Simulation summary

Hf6GaBi2 (P-62m), (10-10) face, film 19.7 angstroms in thickness by r2SCAN+SOC -> work function 3.82 eV
Mg6RhBi2 (P-62m), (10-10) face, film 14.0 angstroms in thickness by r2SCAN+SOC -> work function 3.61 eV
Ta2MoN3 (P-6m2), (11-20) face, film 4.4 angstroms in thickness by r2SCAN+rVV10 -> work function 4.17 eV
Ba6Mg5Ag (Cmmm), (100) face, film 9.0 angstroms in thickness by HSE06 -> work function 2.49 eV